Computed values

formula; symmetry; system; method; remark; result
NaLiTa2O6; R3, No. 146; substitutional hafnium on the tantalum site (site 2 of 2), 1 out of 8; DFT-PBE; doubtful; total spin moment per cell 1 μB
MgCdZn2O4; Pm, No. 6; substitutional lithium on the zinc site (site 2 of 2), 1 out of 8; PBE+D3(BJ); doubtful; "total spin moment per cell 0.001 μB; largest local magnetic moment (spin contribution) 0.000 μB"
2H-MoS2; -; substitutional rhenium on the molybdenum site, 1 out of 8; PBE+D3(BJ); doubtful; "total spin moment per cell 0.248 μB; largest local magnetic moment (spin contribution) 0.096 μB"
V2S2SeTe; P3m1, No. 156; substitutional indium on the vanadium site (next to 3 Se and 3 Te), 25% In doping; HSE03; -; "total spin moment per cell 3.239 μB; largest local magnetic moment (spin contribution) 1.218 μB"
beta-Si3N4; -; substitutional carbon on the nitrogen site (site 1 of 2), 1 out of 16; DFT-PBE; -; "total spin moment per cell 1 μB; largest local magnetic moment (spin contribution) 0.226 μB"
Ca2AsCl; P3m1, No. 156; neutral vacancy on the chlorine sublattice, 36-atom supercell; HSE06@PBE; doubtful: a single step from semilocal orbitals may not be sound here; "total spin moment per cell 1 μB; largest local magnetic moment (spin contribution) 0.016 μB"
InGaAlP3; P3m1, No. 156; substitutional magnesium on the indium site, +1% biaxial strain in the (0001) plane (indexed on the ordered cell), 1 in 4; r2SCAN+D4; doubtful; "total spin moment per cell 0.443 μB; largest local magnetic moment (spin contribution) 0.054 μB"
α-quartz SiO2; P3221; B substituting for Si, 11.1% B; PW91; -; "total spin moment per cell 1 μB; largest local magnetic moment (spin contribution) 0.146 μB"
TiSiO4; P21; N substituting for O (site 3 of 4), 4.17% N; PBEsol+U; -; "total spin moment per cell 1 μB; largest local magnetic moment (spin contribution) 0.511 μB"
Al4TeSe2S; P3m1, No. 156; substitutional bromine on the selenium site (site 2 of 2), 1 out of 8; PBE+D3(BJ); doubtful: the moment doesn't fit the electron count, so bands are partly filled on this k-mesh; "total spin moment per cell 0.779 μB; largest local magnetic moment (spin contribution) 0.040 μB"
NaMnO2; P-1, No. 2; neutral vacancy on the manganese sublattice, 24-atom supercell; DFT-PBEsol; -; "total spin moment per cell 5 μB; largest local magnetic moment (spin contribution) 3.408 μB"
WMoS4; P-3m1, No. 164; substitutional niobium on the tungsten site, 1 out of 6; DFT (LDA); doubtful; "total spin moment per cell 0.117 μB; largest local magnetic moment (spin contribution) 0.023 μB"
GaAl3As2SbP; Pm; neutral Ga-on-P antisite, 32-atom cell; DFT-PBEsol; doubtful; "total spin moment per cell 0.147 μB; largest local magnetic moment (spin contribution) 0.023 μB"
LaYO3; P2_1/m, No. 11; neutral vacancy on the lanthanum sublattice, 30-atom supercell; DFT (LDA); -; "total spin moment per cell 2.998 μB; largest local magnetic moment (spin contribution) 0.331 μB"
ZnSiN2; P3m1, No. 156; neutral vacancy on the silicon sublattice, 36-atom supercell; DFT-PBEsol; doubtful: the moment doesn't fit the electron count, so bands are partly filled on this k-mesh; "total spin moment per cell 1.281 μB; largest local magnetic moment (spin contribution) 0.132 μB"
WMo2S2Se4; -; neutral antisite tungsten on the selenium sublattice (next to 1 Mo and 2 W) in a sheet, 27-atom supercell; DFT-PBE; -; "total spin moment per cell 2 μB; largest local magnetic moment (spin contribution) 1.124 μB"